β-gallia, Ir_Ga center, octahedral Ga position, charge q = 0, isotropic average
functional: PBEsol (partly with r2SCAN force constants) + T-matrix and Boltzmann transport
remark: the same calculation in r2SCAN missed its lab check
lattice contribution to the thermal conductivity at room temperature with 1 × 10¹⁷ defects per cm³: 17.0 W/m-K
300 K lattice thermal conductivity at a defect density of 1E18 cm-3: 16.9 W/m-K
300 K lattice thermal conductivity at a defect density of 1E19 cm-3: 16.8 W/m-K
lattice thermal conductivity κ_L (300 K, 1e20 defects/cm³): 15.3 W/m-K
κ_ph (T = 300 K, n_def = 1 × 10²¹ cm⁻³): 9.68 W/m-K

4H-silicon carbide, Cd_Si center, polytype 4H, Si h-site, defect charge +1, spin 2S = 3, no carrier-phonon scattering, orientational average
functional: PBEsol (partly with r2SCAN force constants) + T-matrix and Boltzmann transport
remark: the same calculation in r2SCAN missed its lab check on dopants that give free carriers; the defect's scattering is probably a little low; leaves out scattering by the defect's spin or reorientation; from a small supercell, whose images affect the defect strongly; sensitive to a small gap between the defect's levels
lattice contribution to the thermal conductivity at room temperature with 1 × 10¹⁷ defects per cm³: 419 W/m-K
300 K lattice thermal conductivity at a defect density of 1E18 cm-3: 387 W/m-K
300 K lattice thermal conductivity at a defect density of 1E19 cm-3: 297 W/m-K
lattice thermal conductivity κ_L (300 K, 1e20 defects/cm³): 146 W/m-K

zinc telluride, Sb_Zn center, +1 charge state, 1 × 10²⁰ defects per cm³, excluding phonon scattering by free carriers
functional: PBEsol (partly with r2SCAN force constants) + T-matrix and Boltzmann transport
remark: the same calculation in r2SCAN missed its lab check on dopants that give free carriers; the defect's scattering is probably a little low; from a small supercell, whose images affect the defect strongly
phonon thermal conductivity at room temperature with mean free paths limited to 20 nm by boundary scattering: 2.21 W/m-K
phonon thermal conductivity at room temperature with mean free paths limited to 100 nm by boundary scattering: 3.83 W/m-K
phonon thermal conductivity at room temperature with mean free paths limited to 1000 nm by boundary scattering: 5.72 W/m-K